Calculated properties

1. Ag2CuAl2 [No. 166], (10-11) face, 9.9 Å slab: LDA (remark: doubtful: it includes the strain energy of another functional's geometry) surface energy 1.28 J/m²
2. ScNiCu [No. 63], (100) face, 3.9 Å slab: HSEsol (remark: doubtful: it includes the strain energy of another functional's geometry) surface energy 1.75 J/m²
3. Ni3Al2 [No. 43], (100) face, 8.4 Å slab: PBEsol surface energy 2.15 J/m²
4. Ca2Bi3 [C2/m], (100) surface, 12.0 Å film: HSE06 (remark: doubtful: it includes the strain energy of another functional's geometry) surface energy 0.48 J/m²
5. CoAg2Cu2 [I4/mmm], (001) surface, 9.0 Å film: r2SCAN surface energy 1.11 J/m²
6. Ta3Al2 [No. 127], (100) face, 10.4 Å slab: vdW-DF3-opt2 (remark: doubtful: it includes the strain energy of another functional's geometry) surface energy 2.87 J/m²
7. Ba2SnTe3 [No. 164], (11-20) face, 9.5 Å slab: PBEsol surface energy 0.41 J/m²
8. Pd8AuIn2 [Immm], (010) surface, 10.6 Å film: r2SCAN+SOC surface energy 1.47 J/m²